Calculated properties

r2SCAN meta-GGA predicts that a free-standing 0.68 nm thick (100) film of HfN (space group Fm-3m) (3 atomic layers, 300 K, current along [001]) (remark: not checked against measurements) has a Sharvin conductance per width G<sub>Sh</sub>/W at a Fermi-level offset of -0.2 eV of 6.10 G₀/nm, a Sharvin conductance per width G<sub>Sh</sub>/W at a Fermi-level offset of -0.1 eV of 6.47 G₀/nm, a Sharvin conductance per width G<sub>Sh</sub>/W at a Fermi-level offset of +0.1 eV of 8.32 G₀/nm and a Sharvin conductance per width G<sub>Sh</sub>/W at a Fermi-level offset of +0.2 eV of 8.48 G₀/nm.

r2SCAN meta-GGA gives a free-standing (001) nanofilm (thickness 0.59 nm) of tetragonal TaAs (space group #109) (4-atomic-layer asymmetric slab, ordered O adsorption on the Ta-terminated top side at 8.4 × 10¹⁴ atoms/cm², 300 K, conduction along the low-conductance in-plane <100> axis) (remark: not checked against measurements) a Sharvin conductance per unit width of 2.66 G₀/nm, a Sharvin conductance per unit area of 0.352 ×10¹⁵ S/m², a specific ballistic conductance (G/A) divided by its bulk value of 8.62 and a conductivity relative to bulk at the same constant relaxation time of 7.21.